C14H20Se4 (P21/c); r²SCAN+rVV10; electron effective mass m*: 3.00 mₑ
orthorhombic ScAgCaSe3 (Cmcm); r2SCAN; effective hole mass along the crystallographic c axis: 0.37 mₑ; hole mass along the a-axis: 0.98 mₑ; b-axis hole effective mass: 2.3 mₑ
tetragonal ZrSc4N4 (I4/m); r2SCAN; ρλ along the worst axis: 28.4 ×10⁻¹⁶ Ω m²
tetragonal Pd4SrSbAs2 (P4/mmm); r2SCAN; colour parameter L*: 73; CIE 1976 a* coordinate: -4; b*: 9; C*ab: 10
orthorhombic Ga3PtHf4 (Pmm2); r2SCAN; ρλ along the worst axis: 47.2 ×10⁻¹⁶ Ω m²
tetragonal AuPd2W (P4/mmm); r2SCAN; plasma energy ħω_p: 6.40 eV; vF,rms: 7.11 ×10⁵ m/s; ρλ: 9.38 ×10⁻¹⁶ Ω m²; smallest principal plasma frequency: 5.24 eV; max. plasma freq.: 6.90 eV; ρλ product along the best axis: 8.21 ×10⁻¹⁶ Ω m²
orthorhombic In3Ir5 (Cmmm); r2SCAN; imaginary part of the dielectric constant due to interband transitions at 3 eV: 13; imaginary part of the dielectric constant due to interband transitions at 5 eV: 7.5
junitoite (CaZn2Si2O7·H2O); GW (G₀W₀@r²SCAN); calculated minimum direct band gap: 6.83 eV; QP weight at the VBM: 0.80; quasiparticle residue at the bottom of the conduction band: 0.86; calculated electronic band gap Eg with SOC included: 6.78 eV; calculated spin-orbit-corrected direct band-gap energy: 6.83 eV
monoclinic Ru2Tm5O12 (C2/m); r²SCAN shifted to the HSE06 gap; static refractive index n(0): 2.25; electronic part of the relative permittivity (εel): 5.08; n at 589 nm: 2.45; optical birefringence (λ → ∞): 0.250; birefringence Δn at 589 nm: 0.502; absorption threshold for vertical transitions at α = 1 μm⁻¹: 2.47 eV
orthorhombic GaZn2Zr2 (Cmmm); r2SCAN; ρλ along the worst axis: 23.1 ×10⁻¹⁶ Ω m²
triclinic Rb2CuCr4O14·2H2O (P-1); r²SCAN shifted to the HSE06 gap; static refractive index n(0): 1.86; electronic part of the relative permittivity (εel): 3.45; n at 589 nm: 1.90; optical birefringence (λ → ∞): 0.127; birefringence Δn at 589 nm: 0.143; Vd: 25
tetragonal InCd2LiS4 (I-42m); HSE06; calculated minimum direct band gap: 2.71 eV; calculated electronic band gap Eg with SOC included: 2.69 eV
monoclinic Co2Ti3Zr2 (C2/m); r2SCAN; volume: 16.7 Å^3/atom
tetragonal AgMoHf2 (P4/mmm); r2SCAN; imaginary part of the dielectric constant due to interband transitions at 0.5 eV: 62; imaginary part of the dielectric constant due to interband transitions at 0.75 eV: 33; imaginary part of the dielectric constant due to interband transitions at 1 eV: 24; imaginary part of the dielectric constant due to interband transitions at 1.25 eV: 21; imaginary part of the dielectric constant due to interband transitions at 1.5 eV: 18; imaginary part of the dielectric constant due to interband transitions at 2 eV: 16
tetragonal KH4F5 (I4_1/a); r²SCAN + SOC; valence-band spin-splitting energy: 0.00 meV; valence-band spin-splitting constant: 0.00 eV Å; spin splitting ΔCB: 0.00 meV; conduction band spin splitting parameter αc: 0.00 eV Å
YMgB14 (Imma); r2SCAN; Y 4d projected DOS at the Fermi level (states/eV per Y atom): 0.78; B 2p projected DOS at the Fermi level (states/eV per B atom): 0.058